{"formula": "In-Ga-Zn oxide (amorphous, 2:1:3 metal atomic ratio)", "case": "In atom (bonded to 5 O; 2.83 Å from the defect) at interstitial H (charge -1; as a hydroxyl; nearest metals Zn at 2.4 Å, Zn at 2.5 Å, Ga at 2.5 Å, In at 2.8 Å and Ga at 3.0 Å)", "xc": "r²SCAN", "remark": "such values missed their lab check, which had only other elements; a learned potential made the glass; metals trap two of the electrons, and in HSE06 such forms are almost never as stable as charge +1; includes a lasting rearrangement of the glass", "quadrupole coupling C_Q of ¹¹⁵In [MHz]": 329, "field-gradient asymmetry η": 0.35}
{"formula": "In-Ga-Zn oxide (amorphous, 3:2:1 metal atomic ratio)", "case": "In atom (bonded to 6 O; 3.68 Å from the defect) at an O vacancy holding two H (charge 0; as two H on metals; the missing O was bonded to 3 In and 1 Ga; nearest metals In at 2.1 Å, Ga at 2.2 Å, In at 2.4 Å, In at 2.4 Å and Ga at 3.7 Å)", "xc": "LAK on r2SCAN geometries", "remark": "such values missed their lab check, which had only other elements; a learned potential made the glass", "quadrupole coupling C_Q of ¹¹⁵In [MHz]": -163}
{"formula": "amorphous In-Zn-O with In:Zn = 2:1", "case": "In atom (bonded to 4 O; 3.17 Å from the defect) at an O vacancy holding two H (charge 0; as two H on metals; the missing O was bonded to 4 In; nearest metals In at 1.9 Å, In at 2.1 Å, In at 2.4 Å, In at 2.6 Å and In at 3.4 Å)", "xc": "LAK on r2SCAN geometries", "remark": "such values missed their lab check, which had only other elements; a learned potential made the glass; the sign means little, as η is near 1", "quadrupole coupling C_Q of ¹¹⁵In [MHz]": 258}
{"formula": "amorphous In-Ga oxide (In:Ga = 2:1)", "case": "In atom (bonded to 5 O; 3.60 Å from the defect) at interstitial H (charge -1; as a hydroxyl; nearest metals In at 2.6 Å, In at 2.8 Å, In at 2.8 Å, In at 2.8 Å and Ga at 2.8 Å)", "xc": "HSE06 on r2SCAN geometries", "remark": "such values missed their lab check, which had only other elements; a learned potential made the glass; metals trap two of the electrons, and in HSE06 such forms are almost never as stable as charge +1; includes a lasting rearrangement of the glass", "quadrupole coupling C_Q of ¹¹⁵In [MHz]": -114}
{"formula": "amorphous In-Zn-O with In:Zn = 5:1", "case": "In atom (bonded to 4 O at 2.03 to 2.15 Å), defect-free quenched configuration #7", "xc": "r2SCAN with semicore states", "remark": "such values missed their lab check, which had only other elements; a learned potential made the glass", "quadrupole coupling C_Q of ¹¹⁵In [MHz]": -260}
{"formula": "amorphous In-Ga-Zn oxide (In:Ga:Zn = 4:1:1)", "case": "In atom (bonded to 5 O; 2.96 Å from the defect) at interstitial H (charge -1; as a hydroxyl; nearest metals Zn at 2.3 Å, In at 2.6 Å, In at 2.6 Å, Zn at 2.9 Å and In at 3.0 Å)", "xc": "r²SCAN", "remark": "such values missed their lab check, which had only other elements; a learned potential made the glass; it may ionize in a larger cell; metals trap two of the electrons, and in HSE06 such forms are almost never as stable as charge +1", "quadrupole coupling C_Q of ¹¹⁵In [MHz]": 270, "field-gradient asymmetry η": 0.32}
{"formula": "amorphous In-Ga-Zn oxide (In:Ga:Zn = 1:1:2)", "case": "In atom (bonded to 5 O and 1 H; to 6 O without the defect; 2.02 Å from the defect) at an O vacancy holding two H (charge +2; as one H on metal and a hydroxyl; the missing O was bonded to 2 In and 2 Zn; nearest metals Zn at 1.9 Å, In at 2.2 Å, In at 2.5 Å, Zn at 2.6 Å and Ga at 3.3 Å)", "xc": "LAK on r2SCAN geometries", "remark": "such values missed their lab check, which had only other elements; a learned potential made the glass", "quadrupole coupling C_Q of ¹¹⁵In [MHz]": 222}
{"formula": "amorphous In-Zn-O with In:Zn = 1:2", "case": "In atom (bonded to 6 O; 3.95 Å from the defect) at an O vacancy with one H 2.4 Å away (charge -1; as H on metal; the missing O was bonded to 2 In and 2 Zn; the metals nearest to the vacant site are In at 1.8 Å, Zn at 2.2 Å, In at 2.4 Å, Zn at 2.4 Å and Zn at 3.5 Å)", "xc": "r²SCAN", "remark": "such values missed their lab check, which had only other elements; a learned potential made the glass; it may ionize in a larger cell; metals trap two of the electrons, and in HSE06 such forms are almost never as stable as charge +1", "quadrupole coupling C_Q of ¹¹⁵In [MHz]": 191, "field-gradient asymmetry η": 0.69}
{"formula": "melt-quenched amorphous InGaZnO₄ (quench rate 270 K/ps)", "case": "In atom (bonded to 5 O and 1 H; to 6 O without the defect; 1.93 Å from the defect) at an O vacancy with one H 3.0 Å away (charge -1; as H on metal; the missing O was bonded to 1 In, 1 Ga and 1 Zn; the metals nearest to the vacant site are Zn at 1.6 Å, In at 2.0 Å, Ga at 2.5 Å, Zn at 3.1 Å and Zn at 3.5 Å)", "xc": "HSE06 on r2SCAN geometries", "remark": "such values missed their lab check, which had only other elements; a learned potential made the glass; it may ionize in a larger cell; metals trap two of the electrons, and in HSE06 such forms are almost never as stable as charge +1; includes a lasting rearrangement of the glass", "quadrupole coupling C_Q of ¹¹⁵In [MHz]": 200}
{"formula": "In-Ga-Zn oxide (amorphous, 3:1:1 metal atomic ratio)", "case": "In atom (neighbours O at 2.04, 2.05, 2.09, 2.10 and 2.45 Å; nearest metal Ga at 2.92 Å; 2.27 Å from the defect) at an O vacancy (charge +2; the missing O was bonded to 2 In and 1 Ga; nearest metals Ga at 1.7 Å, In at 2.1 Å, In at 2.3 Å, In at 3.2 Å and Ga at 3.3 Å)", "xc": "HSE06 on r2SCAN geometries", "remark": "such values missed their lab check, which had only other elements; a learned potential made the glass", "quadrupole coupling C_Q of ¹¹⁵In [MHz]": 201, "field-gradient asymmetry η": 0.45}
{"formula": "amorphous In-Zn-O with In:Zn = 1:1", "case": "In atom (bonded to 5 O at 2.05 to 2.31 Å), defect-free quenched configuration #5", "xc": "r2SCAN with semicore states", "remark": "such values missed their lab check, which had only other elements; a learned potential made the glass", "quadrupole coupling C_Q of ¹¹⁵In [MHz]": 101}